Calculations on one He atom in a-SiO_x with x = 1.5 (simulation cell: Si₄₄O₆₆) (at one cell's bottleneck, in a ring of 7 Si and 5 O atoms, centred 2.28 Å from the nearest atom of the undisturbed glass, closest contact He to O 2.38 Å) with r²SCAN+rVV10 (remark: the glass is a bond-switching model) yield a hop length of 4.9 angstrom, a max net atomic shift over the hop (glass atoms only) of 0.0 angstrom, an E_TS − E(shallower site) for that single hop at coarser settings of 0.20 eV and an E_m of that single hop from its lower-energy site (coarser settings) of 0.21 eV. Calculations on one N2 molecule in Al₃O₃N (amorphous) (at one cell's bottleneck, in a ring of 5 Al, 1 N and 4 O atoms, centred 0.92 Å from the nearest atom of the undisturbed glass, closest contact N to O 2.19 Å) with r²SCAN+rVV10 (remark: a learned potential made the glass; bonds of the glass change; for the intact gas, which may also react with the glass; the gas is partly an ion, which semilocal DFT favours; one of the path's saddles is unconfirmed, so the barrier may be too low) yield a hop length of 1.2 angstrom, a max net atomic shift over the hop (glass atoms only) of 0.3 angstrom, an E_TS − E(shallower site) for that single hop at coarser settings of 0.02 eV and an E_m of that single hop from its lower-energy site (coarser settings) of 0.34 eV. With r²SCAN+rVV10, we obtain for one CO2 molecule in GeSe₂ (amorphous) (at the bottleneck in one periodic cell, closest contact 2.99 Å between C of the gas and Se of the glass, opening centred 1.75 Å from the nearest atom of the undisturbed structure) (remark: a learned potential made the glass; counted from a lower form of the glass) a hop length of 2.3 angstrom, a max net atomic shift over the hop (glass atoms only) of 1.2 angstrom, an E_TS − E(shallower site) for that single hop at coarser settings of 0.03 eV and an E_m of that single hop from its lower-energy site (coarser settings) of 0.33 eV. Calculations on one Ar atom in Y₂Si₂O₇ (amorphous) (at one cell's bottleneck, in a ring of 2 Y, 3 Si and 5 O atoms, centred 1.6 Å from the nearest atom of the undisturbed glass, closest contact Ar to O 2.55 Å) with r²SCAN+rVV10 (remark: a learned potential made the glass; bonds of the glass change; a lower path may be missing) yield a hop length of 3.9 angstrom, a max net atomic shift over the hop (glass atoms only) of 1.8 angstrom, an E_TS − E(shallower site) for that single hop at coarser settings of 0.94 eV and an E_m of that single hop from its lower-energy site (coarser settings) of 1.58 eV. With r²SCAN+rVV10, we obtain for one H2 molecule in amorphous Hf2Si2O5N2 (at one cell's bottleneck, in a ring of 3 Hf, 2 Si, 1 N and 4 O atoms, centred 1.57 Å from the nearest atom of the undisturbed glass, closest contact H to O 1.69 Å) (remark: a learned potential made the glass; bonds of the glass change) a hop length of 3.9 angstrom, a max net atomic shift over the hop (glass atoms only) of 0.4 angstrom, an E_TS − E(shallower site) for that single hop at coarser settings of 0.54 eV and an E_m of that single hop from its lower-energy site (coarser settings) of 1.85 eV.